Calculations on the reaction Ir(MeCp)(cod)* → Ir(cyclo[CH2CH2CHCHCH2CHCHCH])(MeCp)* + H* on Ir(100) (cod: 1,5-cyclooctadiene) with r²SCAN+rVV10//rev-vdW-DF2 (remark: this method puts whole depositions too far uphill; an adsorbate's ring lies on the surface, and has nearly left its metal; close to its periodic image, so may depend on the cell's size) yield a reaction energy with each species adsorbed separately of -3.93 eV.